When KHCl$_{2}$ (space group I4/mcm) is calculated with r2SCAN+D4, the mean electronic relative permittivity is 2.485, the long-wavelength refractive index (mean over directions) is 1.577 and the birefringence (extraordinary less ordinary index) is -0.129.

We ran LDA on HfV$_{2}$C$_{2}$ (space group Immm) and found that its volume is 11.6 Å³/atom.

We ran LDA on InGa$_{3}$AsBi$_{3}$ (space group Amm2) (+1% biaxial strain in (001), no Poisson relaxation) and found that its energy relative to the unstrained cell is 1.820 meV/atom and its mean in-plane stress, positive in tension is 1.053 GPa.

We ran HSE06 on Rb$_{2}$Ag$_{2}$ThS$_{4}$ (space group C2/m) and found that its calculated band gap is 2.41 eV.

We ran rev-vdW-DF2 on FePtP (space group P4/nmm) and found that its formation energy is -0.43 eV/atom.

When BaHgGa$_{2}$Al (space group I$\bar{4}$m2) (constrained to the BaZnGa$_{2}$Al lattice) is calculated with HSE06, the lowest optical phonon at the zone centre (negative if imaginary) is 61.15 cm⁻¹.

When BeZn$_{4}$S$_{5}$ (space group I$\bar{4}$m2) (constrained to the BeZn$_{4}$Se$_{5}$ lattice) is calculated with HSE06, the calculated band gap is 3.01 eV.

When AgCd$_{2}$AlTe$_{4}$ (space group I$\bar{4}$2m) is calculated with DD-RSH-CAM, the calculated band gap is 1.98 eV.

When Zr$_{2}$Te$_{3}$SeCl$_{4}$ (space group Cm) (+3% [100]/[010] shear strain) is calculated with BEEF-vdW, the energy relative to the unstrained cell is 1.827 meV/atom and the shear stress is 0.639 GPa.

When Mg3Pt6CoNi2 (space group C2/m) is calculated with PBEsol+SOC, the density of states within about 0.4 eV of the Fermi level is 0.868 states/eV per atom, the largest spin moment on one atom is 1.795 μB and the largest orbital moment on one atom, in size is 0.119 μB.

We ran LDA on TlGaSSe (space group P63mc) (+2.4% biaxial strain in the (0001) plane) (remark: doubtful: the gap is so narrow that the bands may be crossed or inverted) and found that its calculated smallest direct gap is 0.131 eV.

When ZnTiO$_{3}$ (space group Cmc2$_{1}$) is calculated with rigid-ion Morse (force field) (remark: doubtful: it relaxed to a cell whose proportions differ from the given one's by over 8%), the volume is 10.3 Å³/atom.

We ran PET-OMAD-S (machine-learned potential) on BeSnSb$_{2}$ (space group I$\bar{4}$2d) and found that its shear modulus (Hill average) is 25.56 GPa, its Young's modulus (Hill average) is 65.56 GPa, its elastic constant C11 is 74.48 GPa, its elastic constant C12 is 39.23 GPa, its elastic constant C13 is 38.85 GPa and its elastic constant C33 is 69.71 GPa.

When LaRh$_{3}$Al$_{2}$ (space group P6/mmm) is calculated with HSE06, the density of states within about 0.2 eV of the Fermi level is 0.433 states/eV per atom, the shear modulus (Hill average) is 78.53 GPa, the Young's modulus (Hill average) is 200.3 GPa, the elastic constant C11 is 254.9 GPa, the elastic constant C12 is 73.57 GPa and the elastic constant C13 is 105.5 GPa.

When TiNi$_{2}$Al$_{9}$ (space group P$\bar{1}$) is calculated with HSE06, the density of states within about 0.4 eV of the Fermi level is 0.351 states/eV per atom and the highest zone-centre vibration of the computed cell is 390.5 cm⁻¹.

When Na$_{2}$MnSnI$_{6}$ (space group R3) is calculated with LDA, the formation energy is -0.97 eV/atom.